First-principles data

LiBe2BO3F2 in No. 155
functional: SevenNet-l3i5 (machine-learned potential)
formation energy: -2.7 eV atom⁻¹

Pr2NiCuAl2 in No. 6
functional: DFT-PBE
mean atomic volume: 20 Å3/atom

ZnSnBr6, isolated sheet
functional: PW91
computed Eg^dir: 2.054 eV

Na4RuIrO6 in No. 5, [100] axis strained uniaxially by +1%
functional: HSE06@PBE
computed energy gap: 0.9 eV

Al2AsSb in No. 160, uniaxial strain ∥ [11-20]: +2%, transverse dimensions constant
functional: DFT-PBEsol
lowest ω_opt(Γ) (< 0 if imaginary): 56.96 cm⁻¹

Sn6SSe2Te3 in No. 12
functional: PET-OMAD-S (machine-learned potential)
formation energy: -0.4 eV atom⁻¹

Ni7Au in No. 123, ε_biax = -4.5% in the (001) plane
functional: EAM (force field)
mean atomic volume: 11 Å3/atom

InGa2SbN4 in No. 111
functional: DFT (LDA)
formation energy: -0.1 eV atom⁻¹

Au3In4Sn2 in No. 164, [0001] axis strained uniaxially by +0.75%
functional: DFT-PBEsol
mean atomic volume: 24 Å3/atom

Ti3GeO8 in No. 65, ε_biax = -2.4% in the (010) plane
functional: DFT-PBE
distance from Ge to its farthest first-shell neighbor: 1.907 Å
lattice strain Δd/d0 of the (010) planes: 0.838 %

Re3N in No. 187, ε_biax = +1% in the (11-20) plane
functional: PET-OMAD-S (machine-learned potential)
mean atomic volume: 12 Å3/atom

InBNSb in No. 160, [11-20] axis strained uniaxially by +0.75%
functional: SevenNet-l3i5 (machine-learned potential)
mean atomic volume: 18 Å3/atom